crystal; space group; case; functional; result
Fe2Pd8Pt; C2/m; -; PBEsol; "density of states within about 0.4 eV of the Fermi level 0.999 states/eV per atom; spin polarisation near the Fermi level -26.09 %; largest spin moment on one atom 3.200 μB"
Mn16Al15As; Fm-3m; -; HSE06; "density of states within about 0.4 eV of the Fermi level 0.353 states/eV per atom; spin polarisation near the Fermi level -47.31 %; largest spin moment on one atom 3.798 μB"
IrRh5Pt4; P4/mmm; -; TPSS; density of states within about 0.4 eV of the Fermi level 1.495 states/eV per atom
Ti2SbS; R3m; neutral oxygen at an interstitial site, cell size N_atoms = 52; PBEsol; density of states within about 0.4 eV of the Fermi level 0.657 states/eV per atom